First-principles data

When Bi2IrSe5 (No. 2) is calculated with HSE06+D3, the heat of formation is -0.37 eV/atom.
We ran r²SCAN+U+rVV10 on Sn3VO5 (P21/c) and found that its volume is 15.4 Å³ per atom.
We ran diffusion Monte Carlo on cohesion (with LDA's fixed nodes, against r²SCAN) on SiPN3 (No. 9) and found that its DMC correction to E_coh is 0.04 eV/atom.
When Y2Si (No. 139) is calculated with DFT-r2SCAN, the heat of formation is -0.48 eV/atom.